compound, system, theory, smallest-magnitude principal value of the ¹³C hyperfine tensor [MHz], A(¹³C) principal value (second largest in magnitude) [MHz], A(¹³C) principal value (largest in magnitude) [MHz], core polarisation term of the ¹³C isotropic HFCC [MHz]
4H-SiC, "Cu_Si, 4H polytype, charge +1, spin 1, on the hexagonal site of Si, about C1 symmetry, nucleus: C with 3 Si at 1.87 Å and 1 Cu at 2.02 Å, with the most spin, mean of 2 alike", HSE06, 7.99, 11.7, 67.1, -23.2
diamond (C), "Cu_C, charge -1, spin 1, about C2v symmetry, nucleus: C with 4 C at 1.53 to 1.55 Å, 3.93 Å from the atom with the most spin, mean of 2 alike", HSE06, 11.6, 11.6, 17.2, -1.67